{"compound": "pyrochlore yttrium hafnate", "space_group": "Fd-3m, cubic", "method": "r2SCAN", "εs": 36}